Computed values

AlCpCl2 adsorbed on Al-terminated Al3Ti(110) | rev-vdW-DF2 | nearest surface Ti distance from adsorbate Al 2.69 angstrom | shortest bond from adsorbate Al to surface Al 2.83 angstrom | nearest surface Al distance from adsorbate Cl 2.41 angstrom | Al-C bond length of the adsorbed species 2.15 angstrom | longest intra-adsorbate C-C bond length 1.44 angstrom | Al-Cl bond length of the adsorbed species 2.40 angstrom